Relaxed structures from a DFT study of interstitial Na at the C core of the basal 90° Shockley partial in SiC (P63mc)

They can include metastable forms and reference structures, such as a clean host or a free molecule. Learned potentials proposed many of the starting structures, and made any amorphous part.

The defect in the dipole's cell (C448NaSi448, net moment 1 μB), relaxed in r2SCAN:
897
Lattice="19.5304 -20.1947 -1.4829 17.7455 20.1947 1.5496 0 0 12.3107" pbc="T T T"
Si 5.325 -2.242 -0.069
C 19.094 -17.972 -0.014
Si 20.885 -17.345 -0.012
C 20.976 -15.451 0.006
C 15.686 -15.426 -0.001
Si 17.456 -14.805 0.005
Si 22.764 -14.823 0.012
C 17.498 -12.911 0.02
C 22.81 -12.919 0.03
Si 15.734 -12.283 0.019
Si 21.037 -12.286 0.027
Si 26.378 -12.303 0.048
C 10.429 -10.413 0.027
C 15.739 -10.403 0.032
C 21.052 -10.392 0.039
Si 13.966 -9.79 0.033
Si 19.273 -9.765 0.038
Si 24.616 -9.741 0.047
C 8.652 -7.943 0.016
C 13.95 -7.911 0.047
C 19.256 -7.869 0.049
Si 10.425 -7.358 0.045
Si 15.708 -7.278 0.048
C 31.813 -5.319 0.033
Si 6.944 -4.823 -0.006
Si 28.182 -4.564 0.037
C 7.023 -2.934 -0.038
C 33.736 -2.814 0.01
C 28.172 -2.594 0.012
Si 31.966 -2.147 -0.003
Si 13.559 0.241 0.044
C 26.396 -10.39 0.051
C 24.617 -7.828 0.056
C 29.972 -7.824 0.05
Si 21.028 -7.232 0.054
Si 26.401 -7.17 0.059
C 10.43 -5.507 0.073
C 15.667 -5.397 0.06
C 20.977 -5.342 0.067
C 26.387 -5.253 0.068
Si 12.184 -4.887 0.054
Si 17.415 -4.743 0.065
Si 22.747 -4.691 0.074
C 12.194 -3.051 0.065
C 17.316 -2.85 0.075
C 22.63 -2.8 0.093
Si 15.536 -2.247 0.075
Si 20.811 -2.189 0.085
Si 26.223 -2.063 0.103
C 15.346 -0.354 0.076
C 20.584 -0.306 0.097
Si 18.793 0.318 0.081
Si 24.042 0.366 0.143
Si 10.51 -2.401 0.194
C 25.816 -0.221 0.225
C 11.002 -0.557 0.665
C 12.586 -0.529 1.424
C 8.017 -0.44 1.361
C 2.894 -0.317 1.438
C 29.639 -0.19 1.376
Si 4.699 0.298 1.406
Si 18.234 -17.335 1.527
C 18.323 -15.443 1.542
Si 14.828 -14.781 1.54
Si 20.102 -14.813 1.547
Si 7.774 -7.334 1.548
C 7.791 -5.468 1.539
C 4.428 -2.868 1.479
C 31.002 -2.76 1.545
Si 7.878 -2.339 1.498
Si 2.697 -2.214 1.476
Si 34.665 -2.186 1.544
Si 29.21 -2.037 1.521
C 34.877 -0.294 1.515
Si 36.67 0.331 1.525
Si 31.411 0.383 1.468
C 4.903 2.187 1.46
C 31.585 2.274 1.519
Si 6.726 2.786 1.468
Si 12.277 2.76 1.545
Si 33.352 2.878 1.531
Si 28.163 3.014 1.534
C 6.799 4.689 1.508
C 28.176 4.87 1.549
Si 29.944 5.447 1.549
C 8.626 7.23 1.55
C 12.203 9.774 1.546
Si 10.427 10.443 1.541
Si 15.775 10.405 1.548
C 15.799 12.306 1.533
C 21.105 12.29 1.542
Si 17.583 12.93 1.533
Si 22.878 12.898 1.546
Si 12.241 12.977 1.53
C 17.643 14.822 1.518
C 22.918 14.781 1.531
Si 14.097 15.485 1.513
Si 19.431 15.452 1.517
C 19.548 17.349 1.492
Si 17.802 17.994 1.49
C 23.643 -15.467 1.551
C 14.855 -12.896 1.555
C 20.149 -12.914 1.563
C 25.481 -12.937 1.583
Si 13.089 -12.277 1.556
Si 18.38 -12.287 1.561
Si 23.705 -12.289 1.574
C 13.088 -10.408 1.569
C 18.39 -10.399 1.574
C 23.723 -10.386 1.583
Si 11.314 -9.809 1.57
Si 16.616 -9.774 1.574
Si 21.941 -9.753 1.581
Si 27.288 -9.74 1.592
C 11.306 -7.944 1.583
C 16.596 -7.885 1.588
C 21.931 -7.851 1.592
C 27.297 -7.816 1.595
Si 13.065 -7.317 1.593
Si 18.361 -7.252 1.591
Si 23.71 -7.205 1.597
Si 29.08 -7.163 1.588
C 13.041 -5.447 1.615
C 18.309 -5.365 1.604
C 23.671 -5.31 1.609
C 29.094 -5.233 1.578
Si 9.552 -4.879 1.599
Si 14.784 -4.792 1.604
Si 20.069 -4.719 1.609
Si 30.925 -4.656 1.57
Si 25.451 -4.639 1.614
C 9.572 -3.014 1.648
C 14.714 -2.906 1.618
C 19.952 -2.826 1.623
C 25.354 -2.745 1.64
Si 12.944 -2.363 1.595
Si 18.154 -2.213 1.619
Si 23.496 -2.151 1.636
C 17.948 -0.326 1.625
Si 16.158 0.297 1.607
Si 21.424 0.337 1.64
C 10.26 2.105 1.606
C 15.945 2.188 1.605
C 21.249 2.23 1.614
C 26.427 2.39 1.616
Si 17.712 2.834 1.603
Si 22.992 2.876 1.617
C 12.203 4.65 1.57
C 17.613 4.722 1.587
C 22.92 4.763 1.594
Si 8.601 5.309 1.552
Si 14.01 5.319 1.576
Si 19.382 5.365 1.588
Si 24.666 5.43 1.587
C 13.981 7.227 1.564
C 19.337 7.258 1.573
C 24.643 7.305 1.576
C 29.952 7.32 1.564
Si 12.196 7.864 1.558
Si 17.558 7.878 1.568
Si 22.871 7.898 1.575
Si 28.178 7.92 1.567
C 17.549 9.768 1.554
C 22.859 9.774 1.564
Si 21.092 10.401 1.557
Si 26.399 10.384 1.57
C 23.209 -0.278 1.672
Si 9.678 0.174 1.706
Si 26.634 0.533 1.801
Si 7.227 0.232 2.924
Si 28.816 0.542 2.884
C 7 -2.965 3.03
Si 5.298 -2.258 3.022
C 5.463 -0.356 2.971
C 32.244 -0.264 3.017
Si 2.044 0.32 2.994
Na 11.395 0.88 3.015
C 7.575 2.123 3.036
C 2.222 2.212 3.009
Si 4.026 2.832 3.011
C 16.892 17.36 3.034
C 19.093 -17.972 3.066
Si 20.883 -17.345 3.07
C 20.975 -15.451 3.085
C 15.686 -15.426 3.077
Si 17.456 -14.805 3.082
Si 22.763 -14.822 3.093
C 17.497 -12.911 3.097
C 22.81 -12.918 3.109
Si 15.734 -12.282 3.097
Si 21.036 -12.286 3.105
Si 26.378 -12.302 3.129
C 10.428 -10.412 3.105
C 15.738 -10.402 3.11
C 21.052 -10.392 3.117
C 26.396 -10.39 3.129
Si 13.965 -9.788 3.112
Si 19.273 -9.764 3.116
Si 24.617 -9.741 3.125
C 8.65 -7.939 3.091
C 13.949 -7.91 3.129
C 19.256 -7.869 3.128
C 24.618 -7.828 3.134
C 29.973 -7.824 3.128
Si 10.421 -7.345 3.116
Si 15.707 -7.275 3.131
Si 21.028 -7.232 3.133
Si 26.401 -7.17 3.136
C 10.411 -5.483 3.138
C 15.662 -5.392 3.148
C 20.977 -5.342 3.146
C 26.388 -5.253 3.145
C 31.814 -5.319 3.111
Si 6.933 -4.841 3.065
Si 12.142 -4.817 3.144
Si 17.412 -4.745 3.146
Si 28.183 -4.564 3.115
C 33.737 -2.814 3.088
C 28.173 -2.595 3.089
Si 31.966 -2.147 3.074
C 15.285 -0.381 3.138
Si 13.515 0.18 3.149
Si 34.031 0.346 3.051
C 13.239 2.129 3.126
C 18.607 2.211 3.146
C 34.201 2.237 3.069
C 29.006 2.398 3.056
Si 9.411 2.752 3.149
Si 15.02 2.807 3.131
Si 20.363 2.851 3.148
Si 30.76 2.938 3.062
C 9.488 4.654 3.124
C 14.923 4.696 3.119
C 20.274 4.738 3.13
C 25.544 4.833 3.127
C 30.81 4.816 3.085
Si 5.911 5.345 3.052
Si 11.297 5.29 3.115
Si 16.707 5.348 3.12
Si 22.033 5.383 3.13
Si 27.3 5.464 3.095
C 11.301 7.211 3.097
C 16.665 7.245 3.107
C 21.995 7.271 3.115
C 27.293 7.329 3.104
Si 9.521 7.872 3.091
Si 14.88 7.868 3.101
Si 20.22 7.884 3.11
Si 25.52 7.915 3.112
C 9.534 9.79 3.081
C 14.879 9.766 3.087
C 20.208 9.77 3.096
C 25.512 9.78 3.109
Si 13.102 10.416 3.083
Si 18.438 10.403 3.09
Si 23.741 10.394 3.101
C 13.126 12.325 3.07
C 18.458 12.299 3.075
C 23.746 12.272 3.089
Si 14.918 12.943 3.069
Si 20.235 12.92 3.076
C 14.975 14.837 3.054
C 20.289 14.81 3.06
Si 22.067 15.427 3.061
Si 16.775 15.464 3.053
Si 22.747 -4.69 3.152
C 12.081 -2.912 3.158
C 17.305 -2.851 3.158
C 22.629 -2.799 3.172
Si 10.299 -2.367 3.239
Si 15.518 -2.269 3.159
Si 20.809 -2.188 3.165
Si 26.224 -2.063 3.181
C 20.579 -0.305 3.176
Si 18.786 0.319 3.163
Si 24.045 0.366 3.22
C 23.864 2.261 3.16
Si 25.572 2.964 3.153
C 25.819 -0.221 3.303
C 9.685 -0.535 3.586
C 8.184 -0.558 4.282
C 2.876 -0.319 4.543
C 29.639 -0.19 4.453
Si 4.668 0.3 4.526
Si 31.411 0.383 4.545
C 17.991 19.889 4.548
Si 18.232 -17.335 4.606
C 23.641 -15.464 4.633
C 18.322 -15.442 4.619
Si 14.827 -14.78 4.618
Si 20.1 -14.812 4.625
C 14.854 -12.896 4.633
C 20.148 -12.913 4.64
Si 13.088 -12.276 4.634
Si 18.379 -12.286 4.639
C 13.086 -10.407 4.646
Si 11.312 -9.804 4.645
Si 7.769 -7.342 4.626
C 7.781 -5.481 4.617
Si 30.925 -4.656 4.647
C 4.422 -2.879 4.569
C 31.002 -2.76 4.623
Si 7.853 -2.398 4.576
Si 2.693 -2.216 4.564
Si 34.665 -2.187 4.623
Si 29.211 -2.037 4.598
C 34.876 -0.294 4.595
Si 36.67 0.331 4.607
C 4.891 2.191 4.558
C 31.584 2.274 4.596
Si 6.715 2.793 4.578
Si 33.352 2.878 4.609
Si 28.163 3.015 4.611
C 6.795 4.693 4.598
C 28.176 4.87 4.626
Si 29.944 5.447 4.627
C 8.625 7.232 4.635
C 13.986 7.233 4.642
C 29.952 7.32 4.642
Si 12.199 7.863 4.635
Si 17.557 7.877 4.644
Si 28.178 7.92 4.645
C 12.203 9.774 4.622
C 17.549 9.768 4.63
C 22.858 9.773 4.64
Si 10.427 10.443 4.619
Si 15.775 10.405 4.624
Si 21.09 10.399 4.634
Si 26.399 10.386 4.646
C 15.799 12.306 4.61
C 21.101 12.287 4.619
Si 17.583 12.93 4.61
Si 22.873 12.892 4.623
Si 12.241 12.976 4.607
C 17.643 14.822 4.596
C 22.908 14.772 4.608
Si 14.098 15.485 4.59
Si 19.431 15.451 4.596
C 19.548 17.349 4.574
Si 17.801 17.993 4.57
C 25.48 -12.936 4.663
Si 23.704 -12.287 4.652
C 18.39 -10.398 4.652
C 23.723 -10.385 4.661
Si 16.615 -9.773 4.652
Si 21.941 -9.753 4.659
Si 27.289 -9.739 4.67
C 11.302 -7.935 4.655
C 16.596 -7.884 4.666
C 21.932 -7.851 4.669
C 27.297 -7.815 4.673
Si 13.058 -7.301 4.663
Si 18.36 -7.251 4.669
Si 23.711 -7.205 4.674
Si 29.08 -7.163 4.665
C 13.023 -5.421 4.68
C 18.308 -5.363 4.683
C 23.671 -5.31 4.687
C 29.095 -5.233 4.655
Si 9.544 -4.903 4.687
Si 14.763 -4.767 4.684
Si 20.067 -4.717 4.687
Si 25.452 -4.638 4.691
C 14.659 -2.87 4.697
C 19.947 -2.824 4.7
C 25.355 -2.745 4.717
Si 12.869 -2.277 4.717
Si 18.145 -2.21 4.697
Si 23.497 -2.151 4.713
C 12.551 -0.393 4.749
C 17.919 -0.323 4.695
C 23.211 -0.277 4.749
Si 16.113 0.297 4.704
Si 21.426 0.338 4.716
C 10.467 2.094 4.739
C 15.929 2.188 4.676
C 21.25 2.231 4.69
C 26.427 2.39 4.694
Si 12.303 2.778 4.715
Si 17.703 2.832 4.678
Si 22.992 2.876 4.694
C 12.226 4.666 4.655
C 17.609 4.721 4.663
C 22.92 4.764 4.671
Si 8.599 5.311 4.652
Si 14.018 5.328 4.656
Si 19.38 5.364 4.664
Si 24.666 5.431 4.664
C 19.337 7.257 4.65
C 24.642 7.305 4.653
Si 22.871 7.897 4.651
C 9.549 -3.062 4.758
Si 26.635 0.533 4.879
Si 10.552 0.162 5.077
Si 7.433 0.212 5.915
C 5.582 -0.357 6.013
Si 28.816 0.542 5.961
C 19.089 -17.97 6.145
Si 20.879 -17.342 6.148
C 6.999 -2.982 6.125
Si 5.317 -2.255 6.098
C 32.243 -0.264 6.095
Si 2.039 0.322 6.084
Si 34.029 0.346 6.129
C 7.655 2.113 6.089
C 2.218 2.215 6.094
C 34.2 2.238 6.147
C 29.006 2.398 6.134
Si 4.023 2.836 6.098
Si 30.76 2.938 6.14
Si 5.91 5.347 6.135
C 13.126 12.326 6.148
Si 14.919 12.943 6.146
C 14.976 14.837 6.132
C 20.286 14.806 6.14
Si 22.064 15.42 6.144
Si 16.775 15.463 6.132
C 16.893 17.36 6.114
C 15.685 -15.426 6.154
C 20.972 -15.448 6.163
Si 17.455 -14.804 6.16
Si 22.759 -14.819 6.171
C 17.497 -12.91 6.175
C 22.808 -12.916 6.186
Si 15.732 -12.281 6.174
Si 21.035 -12.284 6.182
Si 26.381 -12.303 6.205
C 10.429 -10.41 6.181
C 15.736 -10.401 6.187
C 21.052 -10.391 6.194
C 26.398 -10.39 6.207
Si 13.963 -9.784 6.186
Si 19.273 -9.764 6.193
Si 24.617 -9.741 6.203
C 8.649 -7.942 6.17
C 13.945 -7.903 6.198
C 19.257 -7.868 6.205
C 24.618 -7.828 6.211
C 29.973 -7.822 6.205
Si 10.421 -7.351 6.197
Si 15.704 -7.268 6.204
Si 21.029 -7.232 6.209
Si 26.402 -7.169 6.214
C 10.414 -5.497 6.224
C 15.655 -5.383 6.218
C 20.978 -5.342 6.222
C 26.388 -5.253 6.223
C 31.814 -5.318 6.189
Si 6.931 -4.854 6.151
Si 12.146 -4.824 6.228
Si 17.405 -4.736 6.221
Si 22.748 -4.69 6.229
Si 28.183 -4.564 6.192
C 17.289 -2.841 6.232
C 22.629 -2.799 6.248
C 33.736 -2.815 6.166
C 28.173 -2.595 6.166
Si 15.496 -2.231 6.236
Si 20.81 -2.187 6.239
Si 31.966 -2.147 6.152
C 15.255 -0.342 6.242
C 20.579 -0.304 6.246
Si 18.784 0.32 6.232
C 13.243 2.164 6.236
C 18.605 2.213 6.219
C 23.864 2.261 6.238
Si 9.515 2.711 6.237
Si 15.024 2.813 6.22
Si 20.362 2.851 6.223
Si 25.572 2.965 6.231
C 9.513 4.636 6.198
C 14.932 4.704 6.198
C 20.274 4.739 6.207
C 25.544 4.833 6.204
C 30.81 4.816 6.162
Si 11.31 5.3 6.197
Si 16.71 5.351 6.199
Si 22.033 5.383 6.207
Si 27.3 5.464 6.173
C 11.305 7.219 6.176
C 16.669 7.249 6.185
C 21.995 7.271 6.192
C 27.293 7.329 6.182
Si 9.524 7.874 6.171
Si 14.883 7.871 6.179
Si 20.22 7.884 6.187
Si 25.52 7.915 6.189
C 9.535 9.792 6.159
C 14.88 9.768 6.165
C 20.207 9.768 6.174
C 25.512 9.78 6.186
Si 13.103 10.416 6.16
Si 18.438 10.402 6.167
Si 23.739 10.39 6.178
C 18.457 12.298 6.152
C 23.741 12.267 6.166
Si 20.233 12.917 6.154
C 12.086 -2.934 6.26
Si 10.319 -2.421 6.337
Si 26.224 -2.063 6.258
Si 13.423 0.269 6.27
Si 24.045 0.367 6.297
C 25.819 -0.221 6.381
C 9.858 -0.583 6.694
C 8.295 -0.555 7.336
C 29.637 -0.19 7.531
C 4.436 -2.873 7.647
Si 7.887 -2.392 7.647
Si 2.706 -2.214 7.641
C 2.919 -0.317 7.608
Si 4.742 0.297 7.578
Si 31.41 0.383 7.623
C 4.921 2.189 7.623
Si 6.758 2.776 7.635
C 17.987 19.889 7.634
Si 18.231 -17.333 7.683
C 23.643 -15.464 7.704
C 18.321 -15.442 7.697
Si 14.827 -14.781 7.695
Si 20.099 -14.81 7.703
C 14.855 -12.896 7.71
C 20.147 -12.912 7.718
C 25.48 -12.936 7.736
Si 13.088 -12.277 7.71
Si 18.379 -12.286 7.716
Si 23.704 -12.287 7.728
C 13.087 -10.408 7.722
C 18.389 -10.398 7.728
C 23.724 -10.385 7.738
Si 11.313 -9.806 7.724
Si 16.615 -9.773 7.728
Si 21.941 -9.753 7.736
Si 27.289 -9.738 7.747
C 11.304 -7.939 7.736
C 16.596 -7.883 7.738
C 21.932 -7.851 7.747
Si 7.769 -7.345 7.707
Si 13.061 -7.306 7.74
Si 18.36 -7.249 7.744
Si 29.08 -7.162 7.743
C 7.784 -5.485 7.701
C 29.094 -5.232 7.733
Si 30.925 -4.656 7.725
C 31.001 -2.76 7.7
Si 34.663 -2.186 7.701
Si 29.21 -2.037 7.676
C 34.873 -0.294 7.674
Si 36.665 0.332 7.686
C 31.584 2.274 7.674
Si 33.351 2.879 7.686
Si 28.163 3.014 7.689
C 6.808 4.684 7.669
C 12.234 4.672 7.736
C 17.615 4.725 7.741
C 22.92 4.764 7.749
C 28.176 4.869 7.704
Si 8.614 5.296 7.723
Si 14.021 5.332 7.735
Si 19.383 5.366 7.743
Si 24.666 5.431 7.742
Si 29.944 5.446 7.704
C 8.63 7.225 7.709
C 13.989 7.237 7.72
C 19.339 7.259 7.728
C 24.642 7.305 7.731
C 29.951 7.319 7.719
Si 12.202 7.867 7.714
Si 17.559 7.879 7.722
Si 22.87 7.896 7.729
Si 28.178 7.921 7.721
C 12.204 9.777 7.701
C 17.55 9.769 7.708
C 22.857 9.771 7.719
Si 10.428 10.446 7.696
Si 15.776 10.406 7.702
Si 21.089 10.397 7.712
Si 26.398 10.385 7.725
C 15.799 12.307 7.688
C 21.1 12.285 7.697
Si 17.583 12.93 7.689
Si 22.871 12.888 7.702
Si 12.241 12.977 7.685
C 17.643 14.822 7.675
C 22.907 14.765 7.689
Si 19.431 15.45 7.676
Si 14.097 15.485 7.668
C 19.547 17.347 7.658
Si 17.801 17.993 7.652
C 27.297 -7.814 7.751
Si 23.711 -7.205 7.752
C 13.031 -5.43 7.757
C 18.308 -5.362 7.755
C 23.671 -5.31 7.764
Si 9.548 -4.913 7.775
Si 14.767 -4.764 7.76
Si 20.068 -4.717 7.761
Si 25.451 -4.638 7.769
C 14.67 -2.868 7.776
C 19.95 -2.824 7.773
C 25.355 -2.745 7.794
Si 12.889 -2.269 7.8
Si 18.15 -2.207 7.767
Si 23.497 -2.151 7.79
C 12.599 -0.381 7.846
C 17.942 -0.321 7.766
C 23.209 -0.277 7.824
Si 16.143 0.304 7.763
Si 21.424 0.338 7.79
C 10.51 2.089 7.808
C 15.946 2.198 7.756
C 21.248 2.231 7.767
C 26.427 2.39 7.772
Si 12.308 2.772 7.774
Si 17.71 2.837 7.756
Si 22.991 2.876 7.771
C 9.563 -3.079 7.858
Si 26.633 0.533 7.958
Si 10.736 0.198 8.094
Si 7.507 0.214 8.997
Si 28.815 0.542 9.039
C 5.629 -0.354 9.087
Si 2.053 0.323 9.147
C 19.092 -17.97 9.219
Si 20.883 -17.343 9.22
C 15.685 -15.426 9.232
C 20.974 -15.449 9.238
Si 17.455 -14.804 9.238
Si 22.762 -14.821 9.245
Si 6.944 -4.839 9.231
C 7.03 -2.96 9.208
C 33.735 -2.814 9.243
C 28.172 -2.594 9.244
Si 5.339 -2.249 9.175
Si 31.965 -2.147 9.23
C 32.241 -0.264 9.173
Si 34.027 0.347 9.207
C 7.681 2.112 9.162
C 2.223 2.216 9.163
C 34.198 2.238 9.225
C 29.005 2.398 9.212
Si 4.031 2.835 9.16
Si 30.76 2.938 9.218
C 30.809 4.816 9.24
Si 5.912 5.345 9.202
Si 9.526 7.877 9.244
C 9.536 9.794 9.235
C 14.881 9.77 9.243
Si 13.104 10.418 9.238
Si 18.438 10.403 9.246
C 13.126 12.327 9.226
C 18.458 12.298 9.231
C 23.742 12.265 9.245
Si 14.919 12.944 9.225
Si 20.234 12.918 9.233
C 14.975 14.838 9.21
C 20.29 14.808 9.219
Si 22.07 15.424 9.222
Si 16.775 15.463 9.21
C 16.891 17.36 9.192
C 17.498 -12.911 9.253
C 22.809 -12.917 9.263
Si 15.734 -12.283 9.252
Si 21.036 -12.285 9.26
Si 26.379 -12.301 9.279
C 10.429 -10.412 9.259
C 15.739 -10.404 9.264
C 21.052 -10.391 9.272
C 26.396 -10.389 9.283
Si 13.966 -9.791 9.262
Si 19.273 -9.764 9.27
Si 24.617 -9.74 9.28
C 8.652 -7.941 9.25
C 13.952 -7.915 9.271
C 19.256 -7.868 9.281
C 24.618 -7.827 9.289
C 29.973 -7.823 9.283
Si 10.425 -7.353 9.28
Si 15.707 -7.273 9.278
Si 21.028 -7.232 9.286
Si 26.401 -7.169 9.292
C 10.422 -5.497 9.31
C 15.665 -5.389 9.289
C 20.978 -5.342 9.298
C 26.387 -5.253 9.301
C 31.813 -5.319 9.267
Si 12.157 -4.834 9.302
Si 17.413 -4.738 9.295
Si 22.748 -4.69 9.306
Si 28.182 -4.564 9.27
C 12.112 -2.946 9.333
C 17.309 -2.845 9.304
C 22.63 -2.799 9.325
Si 15.526 -2.231 9.303
Si 20.811 -2.188 9.315
Si 26.223 -2.063 9.336
C 15.323 -0.342 9.302
C 20.584 -0.305 9.325
Si 13.524 0.274 9.311
Si 18.793 0.319 9.308
C 13.262 2.168 9.304
C 18.609 2.213 9.298
C 23.863 2.261 9.315
Si 9.549 2.692 9.309
Si 15.034 2.821 9.295
Si 20.363 2.852 9.302
Si 25.571 2.965 9.308
C 9.523 4.629 9.274
C 14.939 4.71 9.277
C 20.276 4.739 9.286
C 25.544 4.833 9.282
Si 11.316 5.303 9.269
Si 16.715 5.355 9.277
Si 22.034 5.383 9.285
Si 27.3 5.464 9.25
C 11.306 7.222 9.254
C 16.671 7.251 9.263
C 21.996 7.271 9.271
C 27.294 7.329 9.259
Si 14.885 7.873 9.257
Si 20.221 7.885 9.266
Si 25.52 7.914 9.267
C 20.208 9.769 9.253
C 25.512 9.78 9.264
Si 23.739 10.389 9.257
Si 10.355 -2.399 9.422
Si 24.042 0.366 9.375
C 25.816 -0.221 9.458
C 9.97 -0.557 9.81
C 8.362 -0.527 10.453
C 29.637 -0.19 10.609
Si 4.735 0.3 10.634
C 4.436 -2.869 10.715
Si 7.927 -2.363 10.736
Si 2.706 -2.212 10.711
C 2.916 -0.316 10.674
C 34.875 -0.293 10.748
Si 31.41 0.383 10.701
C 4.915 2.192 10.687
Si 6.745 2.784 10.689
C 6.804 4.69 10.736
Si 14.097 15.485 10.746
C 19.549 17.348 10.73
Si 17.803 17.994 10.726
C 17.996 19.89 10.704
Si 18.233 -17.335 10.76
C 23.644 -15.467 10.781
C 18.323 -15.443 10.775
Si 14.827 -14.781 10.773
Si 20.101 -14.812 10.78
C 14.855 -12.897 10.788
C 20.148 -12.914 10.796
C 25.481 -12.937 10.813
Si 13.089 -12.277 10.789
Si 18.38 -12.287 10.794
Si 23.705 -12.289 10.806
C 13.089 -10.409 10.8
C 18.39 -10.399 10.806
C 23.724 -10.386 10.816
Si 11.314 -9.81 10.801
Si 16.616 -9.775 10.805
Si 21.941 -9.753 10.814
Si 27.288 -9.738 10.825
C 11.308 -7.945 10.814
C 16.596 -7.886 10.816
C 21.931 -7.851 10.824
C 27.297 -7.815 10.828
Si 7.775 -7.334 10.785
Si 13.07 -7.324 10.811
Si 18.361 -7.251 10.821
Si 23.71 -7.205 10.829
Si 29.08 -7.163 10.821
C 7.797 -5.467 10.781
C 13.05 -5.46 10.82
C 18.31 -5.364 10.833
C 23.671 -5.31 10.842
C 29.094 -5.233 10.811
Si 14.783 -4.78 10.832
Si 20.069 -4.718 10.839
Si 30.925 -4.656 10.803
Si 25.451 -4.639 10.847
C 14.713 -2.887 10.842
C 31.001 -2.76 10.778
Si 18.158 -2.21 10.845
Si 34.664 -2.186 10.777
Si 29.21 -2.037 10.754
C 12.767 -0.404 10.834
C 17.956 -0.323 10.848
Si 16.165 0.301 10.839
Si 36.669 0.332 10.758
C 15.948 2.194 10.837
C 21.249 2.23 10.846
C 31.584 2.274 10.752
C 26.427 2.39 10.849
Si 12.321 2.782 10.834
Si 17.712 2.836 10.836
Si 22.991 2.876 10.85
Si 33.351 2.879 10.765
Si 28.163 3.014 10.767
C 12.24 4.678 10.811
C 17.615 4.725 10.821
C 22.92 4.764 10.827
C 28.176 4.87 10.782
Si 8.607 5.312 10.781
Si 14.024 5.335 10.81
Si 19.383 5.366 10.821
Si 24.666 5.43 10.82
Si 29.944 5.447 10.782
C 8.626 7.234 10.779
C 13.99 7.239 10.797
C 19.339 7.259 10.807
C 24.643 7.305 10.809
C 29.952 7.32 10.797
Si 12.202 7.868 10.79
Si 17.559 7.879 10.801
Si 22.871 7.897 10.808
Si 28.178 7.92 10.799
C 12.204 9.778 10.779
C 17.55 9.77 10.787
C 22.858 9.772 10.798
Si 10.428 10.445 10.773
Si 15.775 10.406 10.781
Si 21.091 10.399 10.79
Si 26.399 10.385 10.804
C 15.799 12.306 10.766
C 21.103 12.288 10.775
Si 17.584 12.93 10.767
Si 22.876 12.893 10.78
Si 12.241 12.977 10.763
C 17.644 14.822 10.752
C 22.917 14.773 10.767
Si 19.432 15.451 10.752
Si 9.566 -4.893 10.861
C 19.955 -2.826 10.852
C 25.354 -2.745 10.873
Si 12.949 -2.302 10.853
Si 23.496 -2.151 10.868
C 23.209 -0.278 10.904
Si 21.425 0.337 10.87
C 10.539 2.086 10.9
C 9.61 -3.042 10.958
Si 26.633 0.532 11.035
Si 11.007 0.197 11.145
C 5.585 -0.348 12.15
Si 7.44 0.243 12.073
Si 28.815 0.542 12.118
C 32.243 -0.264 12.25
Si 2.047 0.323 12.216
C 7.638 2.137 12.221
C 2.223 2.214 12.237
Si 4.029 2.833 12.233
Si 34.03 0.346 12.284
C 34.2 2.238 12.302
C 29.005 2.398 12.29
Si 9.48 2.746 12.331
Si 30.76 2.938 12.296
C 9.502 4.659 12.327
C 30.81 4.816 12.318
Si 5.913 5.345 12.277
Si 11.301 5.306 12.333
Si 27.3 5.464 12.328
C 11.303 7.222 12.329
C 16.668 7.248 12.341
C 21.996 7.271 12.349
C 27.294 7.329 12.337
Si 9.522 7.876 12.32
Si 14.882 7.87 12.335
Si 20.221 7.885 12.344
Si 25.52 7.914 12.345
C 9.534 9.793 12.313
C 14.88 9.767 12.323
C 20.208 9.77 12.331
C 25.513 9.779 12.342
Si 13.103 10.417 12.316
Si 18.439 10.403 12.324
Si 23.742 10.393 12.335
C 13.126 12.326 12.304
C 18.459 12.299 12.309
C 23.747 12.272 12.323
Si 14.918 12.943 12.302
Si 20.236 12.92 12.31
C 14.975 14.838 12.288
C 20.291 14.81 12.295
Si 22.071 15.428 12.296
Si 16.775 15.464 12.287
C 16.891 17.36 12.267
C 13.256 2.141 12.37
C 18.609 2.211 12.379
C 23.863 2.261 12.393
Si 15.034 2.812 12.373
Si 20.364 2.851 12.381
Si 25.571 2.964 12.386
C 14.932 4.701 12.355
C 20.275 4.738 12.364
C 25.544 4.833 12.36
Si 16.711 5.351 12.356
Si 22.034 5.383 12.363
C 17.993 19.89 13.777
